DFT results

According to r2SCAN, a nitrogen atom occupying an oxygen lattice site neighboring a missing oxygen atom in rhombohedral AlLaO3 (lowest formation energy configuration for each q) (remark: rough, as the host's stress is far from linear; not checked against measurements) has a relaxation volume ΔV_rel of the +1 charge state, Fermi energy at the valence band edge of 1.4 Å^3, a ΔV_rel (q = +1, EF = EC) of 0.5 Å^3, a sensitivity of the defect formation energy to biaxial tensile strain in the (001) plane, charge state +1, electron chemical potential at the VBM of 2 meV/%, a dE_f/dε for uniaxial stress ∥ [100] (ε > 0 in tension, q = +1, EF = E_VBM, min. over orientations) of -60 meV/% and a strain coefficient of the formation energy (tension positive) for uniaxial loading along [100] with free lateral relaxation, most positive over orientations, charge +1, Fermi level at EV of 37 meV/%.

According to DD-r2SCAN, Cl on C's site next to Ga on Si's site in 4H-SiC (P63mc) (in its lowest form at each charge) (remark: not checked against measurements) has a relaxation volume ΔV_rel of the +2 charge state, Fermi energy at the valence band edge of 13.3 Å^3, a ΔV_rel (q = +2, EF = EC) of 14.3 Å^3, a sensitivity of the defect formation energy to biaxial tensile strain in the (001) plane, charge state +2, electron chemical potential at the VBM of -424 meV/%, a dE_f/dε for uniaxial stress ∥ [100] (ε > 0 in tension, q = +2, EF = E_VBM, min. over orientations) of -189 meV/% and a strain coefficient of the formation energy (tension positive) for uniaxial loading along [100] with free lateral relaxation, most positive over orientations, charge +2, Fermi level at EV of -159 meV/%.

At the r2SCAN level, a gallium atom occupying a magnesium lattice site neighboring a nitrogen atom occupying an oxygen lattice site in MgO (lowest formation energy configuration for each q) (remark: not checked against measurements) shows a relaxation volume ΔV_rel of the +1 charge state, Fermi energy at the valence band edge of 2.3 Å^3 and a ΔV_rel (q = +1, EF = EC) of 12.1 Å^3.

According to r2SCAN, N trapped at a vacancy of Al in Ta2AlC (P63/mmc) (N next to 3 Al and 2 Ta) (remark: rough, from a coarse k-mesh) has a relaxation volume ΔV_rel of 1.5 Å^3.

At the r2SCAN level, a substitutional indium impurity neighboring a substitutional selenium impurity in Si (lowest formation energy configuration for each q) shows a relaxation volume in charge state 0 of 15.4 Å^3, a dE_f/dε for biaxial strain in the (001) plane, tension positive, q = 0 of -118 meV/%, a lowest slope of formation energy vs. tensile strain among defect orientations, uniaxial stress along [110], charge 0 of -75 meV/% and a strain sensitivity of the defect formation energy under [110] uniaxial tensile stress, signed maximum over orientations (q = 0) of -35 meV/%.

At the r2SCAN level, Ar at a vacancy trap on the C sublattice of CTi (Fm-3m, No. 225) (Ar adjacent to 6 Ti and 12 C) (remark: rough, from a coarse k-mesh) shows a relaxation volume ΔV_rel of 11.7 Å^3.

According to HSE06, an aluminum atom occupying a zirconium lattice site neighboring a lanthanum atom occupying a zirconium lattice site in m-O2Zr (lowest formation energy configuration for each q) (remark: not checked against measurements) has a relaxation volume ΔV_rel of the -2 charge state, Fermi energy at the valence band edge of 8.0 Å^3, a ΔV_rel (q = -2, EF = EC) of 9.2 Å^3, a sensitivity of the defect formation energy to biaxial tensile strain in the (001) plane, charge state -2, electron chemical potential at the VBM of -127 meV/% and a strain derivative of the defect formation energy under uniaxial tension along [100], charge state -2, Fermi level at the VBM of -120 meV/%.

According to DD-r2SCAN, iron in an interstitial position in sapphire (Al2O3) (lowest formation energy configuration for each q) (remark: not checked against measurements) has a relaxation volume ΔV_rel of the +3 charge state, Fermi energy at the valence band edge of 12.9 Å^3 and a ΔV_rel (q = +3, EF = EC) of 37.0 Å^3.

According to HSE06, a germanium atom occupying an aluminum lattice site neighboring a hafnium atom occupying an aluminum lattice site in AlN (lowest formation energy configuration for each q) (remark: not checked against measurements) has a relaxation volume in charge state 0 of 14.5 Å^3, a dE_f/dε for biaxial strain in the (001) plane, tension positive, q = 0 of -239 meV/%, a lowest slope of formation energy vs. tensile strain among defect orientations, uniaxial stress along [100], charge 0 of -99 meV/% and a strain sensitivity of the defect formation energy under [100] uniaxial tensile stress, signed maximum over orientations (q = 0) of -78 meV/%.

According to HSE06, an iron atom occupying a gallium lattice site neighboring a zirconium atom occupying a gallium lattice site in beta-Ga2O3 (C2/m, No. 12) (lowest formation energy configuration for each q) (remark: not checked against measurements) has a relaxation volume ΔV_rel of the +1 charge state, Fermi energy at the valence band edge of 10.1 Å^3 and a ΔV_rel (q = +1, EF = EC) of 17.5 Å^3.

According to r2SCAN, an iron atom occupying a gallium lattice site neighboring a lithium atom occupying a gallium lattice site in GaN (lowest formation energy configuration for each q) (remark: not checked against measurements) has a relaxation volume ΔV_rel of the -1 charge state, Fermi energy at the valence band edge of 0.7 Å^3, a ΔV_rel (q = -1, EF = EC) of -5.1 Å^3, a sensitivity of the defect formation energy to biaxial tensile strain in the (001) plane, charge state -1, electron chemical potential at the VBM of 0 meV/%, a dE_f/dε for uniaxial stress ∥ [100] (ε > 0 in tension, q = -1, EF = E_VBM, min. over orientations) of -16 meV/% and a strain coefficient of the formation energy (tension positive) for uniaxial loading along [100] with free lateral relaxation, most positive over orientations, charge -1, Fermi level at EV of 8 meV/%.

According to PBEsol, a niobium atom occupying a tin lattice site neighboring a missing tin atom in tetragonal rutile O2Sn (lowest-energy structure on the migration pathway) (remark: not checked against measurements) has a relaxation volume ΔV_rel of the -3 charge state, Fermi energy at the valence band edge of 7.2 Å^3 and a ΔV_rel (q = -3, EF = EC) of -18.6 Å^3.

At the HSE06 level, Al on Si's site next to S on O's site in alpha-quartz SiO2 (P3221) (in its lowest form at each charge) (remark: not checked against measurements) shows a relaxation volume in charge state 0 of 23.0 Å^3.

At the r2SCAN level, He trapped at a vacancy of Ta in TaC (Fm-3m) (He next to 6 C) (remark: rough, from a coarse k-mesh) shows a relaxation volume ΔV_rel of -1.1 Å^3.

According to r2SCAN, F at a vacancy trap on the N sublattice of NNb2 (P-31m, No. 162) (most stable of the nonequivalent N vacancy sites, F neighboring 6 Nb) (remark: rough, from a coarse k-mesh) has a relaxation volume ΔV_rel of 4.4 Å^3.

According to DD-r2SCAN, a bismuth atom occupying an indium lattice site in InP (lowest formation energy configuration for each q) has a relaxation volume ΔV_rel of the +2 charge state, Fermi energy at the valence band edge of 12.0 Å^3, a ΔV_rel (q = +2, EF = EC) of 40.1 Å^3, a sensitivity of the defect formation energy to biaxial tensile strain in the (001) plane, charge state +2, electron chemical potential at the VBM of -49 meV/% and a strain derivative of the defect formation energy under uniaxial tension along [110], charge state +2, Fermi level at the VBM of -24 meV/%.

According to r2SCAN, a substitutional sulfur impurity in Ge (lowest formation energy configuration for each q) has a relaxation volume ΔV_rel of the +1 charge state, Fermi energy at the valence band edge of 6.4 Å^3, a ΔV_rel (q = +1, EF = EC) of 13.8 Å^3, a sensitivity of the defect formation energy to biaxial tensile strain in the (001) plane, charge state +1, electron chemical potential at the VBM of -37 meV/% and a strain derivative of the defect formation energy under uniaxial tension along [110], charge state +1, Fermi level at the VBM of -18 meV/%.

At the r2SCAN level, F at a vacancy trap on the C sublattice of CW (P-6m2, No. 187) (F adjacent to 6 W and 8 C) (remark: rough, from a coarse k-mesh) shows a relaxation volume ΔV_rel of 2.6 Å^3.

At the DD-r2SCAN level, a sulfur atom occupying an arsenic lattice site neighboring a zinc atom occupying a gallium lattice site in AsGa (lowest formation energy configuration for each q) shows a relaxation volume in charge state 0 of -4.6 Å^3, a dE_f/dε for biaxial strain in the (001) plane, tension positive, q = 0 of 25 meV/% and a slope of defect formation energy vs. axial tensile strain, uniaxial stress in the [110] direction, q = 0 of 12 meV/%.

According to HSEsol, an aluminum atom occupying a silicon lattice site neighboring hydrogen in an interstitial position in zircon (O4SiZr) (lowest formation energy configuration for each q) (remark: not checked against measurements) has a relaxation volume ΔV_rel of the +1 charge state, Fermi energy at the valence band edge of 5.7 Å^3 and a ΔV_rel (q = +1, EF = EC) of 9.8 Å^3.

At the DD-r2SCAN level, a silicon atom occupying a hafnium lattice site neighboring a tantalum atom occupying a hafnium lattice site in monoclinic HfO2 (lowest formation energy configuration for each q) (remark: not checked against measurements) shows a relaxation volume ΔV_rel of the -1 charge state, Fermi energy at the valence band edge of 6.8 Å^3, a ΔV_rel (q = -1, EF = EC) of 5.6 Å^3, a sensitivity of the defect formation energy to biaxial tensile strain in the (001) plane, charge state -1, electron chemical potential at the VBM of 25 meV/% and a strain derivative of the defect formation energy under uniaxial tension along [100], charge state -1, Fermi level at the VBM of -128 meV/%.

At the HSE06 level, a carbon atom occupying a silicon lattice site neighboring a hafnium atom occupying a silicon lattice site in beta-N4Si3 (P6_3/m, No. 176) (lowest formation energy configuration for each q) (remark: not checked against measurements) shows a relaxation volume in charge state 0 of 4.9 Å^3, a dE_f/dε for biaxial strain in the (001) plane, tension positive, q = 0 of -254 meV/%, a lowest slope of formation energy vs. tensile strain among defect orientations, uniaxial stress along [100], charge 0 of -242 meV/% and a strain sensitivity of the defect formation energy under [100] uniaxial tensile stress, signed maximum over orientations (q = 0) of 38 meV/%.

At the HSE06 level, a silicon atom occupying a boron lattice site neighboring a silicon atom occupying a boron lattice site in cubic AsB (F-43m, No. 216) (lowest formation energy configuration for each q) (remark: the pair may not be bound; not checked against measurements) shows a relaxation volume ΔV_rel of the +2 charge state, Fermi energy at the valence band edge of 28.2 Å^3, a ΔV_rel (q = +2, EF = EC) of 26.1 Å^3, a minimum dE_f/dε over defect orientations for biaxial tensile strain in the (001) plane, q = +2, EF at the VBM of -395 meV/%, a maximum dE_f/dε over defect orientations for biaxial tensile strain in the (001) plane, q = +2, EF at the VBM of -382 meV/%, a dE_f/dε for uniaxial stress ∥ [110] (ε > 0 in tension, q = +2, EF = E_VBM, min. over orientations) of -196 meV/% and a strain coefficient of the formation energy (tension positive) for uniaxial loading along [110] with free lateral relaxation, most positive over orientations, charge +2, Fermi level at EV of -179 meV/%.

At the PBEsol level, Sn on Au's site next to a vacancy of Au in Au (Fm-3m) (in the lowest form on its migration path) (remark: a rival form or path lies close; this method missed its lab check) shows a relaxation volume ΔV_rel of -2.8 Å^3.

At the DD-r2SCAN level, an aluminum atom occupying a silicon lattice site neighboring a missing nitrogen atom in sinoite (N2OSi2) (lowest formation energy configuration for each q) (remark: not checked against measurements) shows a relaxation volume ΔV_rel of the -1 charge state, Fermi energy at the valence band edge of 5.4 Å^3 and a ΔV_rel (q = -1, EF = EC) of -4.7 Å^3.

According to r2SCAN, a zinc atom occupying a boron lattice site neighboring a missing boron atom in BN (F-43m, No. 216) (lowest-energy structure on the migration pathway) (remark: the pair may not be bound; not checked against measurements) has a relaxation volume ΔV_rel of the -4 charge state, Fermi energy at the valence band edge of 14.6 Å^3 and a ΔV_rel (q = -4, EF = EC) of 12.4 Å^3.

According to r2SCAN, a sulfur atom occupying a phosphorus lattice site neighboring a zinc atom occupying a gallium lattice site in GaP (lowest formation energy configuration for each q) (remark: not checked against measurements) has a relaxation volume in charge state 0 of -0.2 Å^3, a dE_f/dε for biaxial strain in the (001) plane, tension positive, q = 0 of 1 meV/%, a lowest slope of formation energy vs. tensile strain among defect orientations, uniaxial stress along [110], charge 0 of 0 meV/% and a strain sensitivity of the defect formation energy under [110] uniaxial tensile stress, signed maximum over orientations (q = 0) of 1 meV/%.

At the r2SCAN level, a magnesium atom occupying a scandium lattice site neighboring a nitrogen atom occupying an oxygen lattice site in C-type O3Sc2 (lowest formation energy configuration for each q) (remark: not checked against measurements) shows a relaxation volume ΔV_rel of the +1 charge state, Fermi energy at the valence band edge of 1.4 Å^3 and a ΔV_rel (q = +1, EF = EC) of 2.7 Å^3.

According to DD-r2SCAN, an aluminum atom occupying a zirconium lattice site neighboring a tantalum atom occupying a hafnium lattice site in ordered Hf0.5Zr0.5O2 (Pc, No. 7) (ordered alloy, ground-state structure in each charge state) (remark: not checked against measurements) has a relaxation volume in charge state 0 of -6.6 Å^3, a dE_f/dε for biaxial strain in the (001) plane, tension positive, q = 0 of 128 meV/% and a slope of defect formation energy vs. axial tensile strain, uniaxial stress in the [100] direction, q = 0 of -11 meV/%.

At the HSE06 level, a lanthanum atom occupying a hafnium lattice site neighboring a missing oxygen atom in HfO4Si (I4_1/amd, No. 141) (lowest formation energy configuration for each q) (remark: not checked against measurements) shows a relaxation volume ΔV_rel of the -1 charge state, Fermi energy at the valence band edge of 12.4 Å^3, a ΔV_rel (q = -1, EF = EC) of 8.4 Å^3, a sensitivity of the defect formation energy to biaxial tensile strain in the (001) plane, charge state -1, electron chemical potential at the VBM of -227 meV/%, a dE_f/dε for uniaxial stress ∥ [100] (ε > 0 in tension, q = -1, EF = E_VBM, min. over orientations) of -137 meV/% and a strain coefficient of the formation energy (tension positive) for uniaxial loading along [100] with free lateral relaxation, most positive over orientations, charge -1, Fermi level at EV of -79 meV/%.

According to HSE06, interstitial Ag in rutile GeO2 (P42/mnm) (in the lowest form on its migration path) (remark: a rival form or path lies close; not checked against measurements) has a relaxation volume ΔV_rel of the +1 charge state, Fermi energy at the valence band edge of 21.7 Å^3 and a ΔV_rel (q = +1, EF = EC) of 30.1 Å^3.

At the r2SCAN level, Be on C's site next to O on C's site in C (Fd-3m) (in its lowest form at each charge) shows a relaxation volume ΔV_rel of the -1 charge state, Fermi energy at the valence band edge of 5.7 Å^3, a ΔV_rel (q = -1, EF = EC) of 4.8 Å^3, a minimum dE_f/dε over defect orientations for biaxial tensile strain in the (001) plane, q = -1, EF at the VBM of -316 meV/%, a maximum dE_f/dε over defect orientations for biaxial tensile strain in the (001) plane, q = -1, EF at the VBM of -220 meV/%, a dE_f/dε for uniaxial stress ∥ [110] (ε > 0 in tension, q = -1, EF = E_VBM, min. over orientations) of -249 meV/% and a strain coefficient of the formation energy (tension positive) for uniaxial loading along [110] with free lateral relaxation, most positive over orientations, charge -1, Fermi level at EV of -63 meV/%.